* PtNi3Al4 (I4/mmm), neutral Al-on-Pt antisite, 32-atom cell, from the pure elements: DFT (r2SCAN) defect formation energy 2.39 eV
* Rb2TiBr4I2 (C2/m): SCAN+rVV10 theoretical band gap 1.50 eV
* Na2CdSnS4 (I-4), Li-on-Na substitution (Li_Na) (site 2 of 2), 1-in-8 replacement: hybrid DFT (HSE06) substitution energy 0.06 eV
* (001) Ti2ZnN surface (Cmcm), 4.1 Å thick film: MS-B86bl density of states within about 0.2 eV of the Fermi level 0.717 states/eV per atom
* V5S4 (I4/m): optB86b-vdW density of states within about 0.4 eV of the Fermi level 0.653 states/eV per atom
* (11-20) Zr2NiP2 surface (P63/mmc), 7.5 Å thick film: hybrid DFT (HSE06) density of states within about 0.2 eV of the Fermi level 0.440 states/eV per atom
* (010) Ag7Zn2Ga2 surface (Imm2), 11.7 Å thick film: PET-OMAD-S (machine-learned potential) surface energy 0.92 J/m2
* (110) AuAlS2 surface (P2/c), 15.7 Å thick film: DFT (PBEsol) surface energy 0.64 J/m2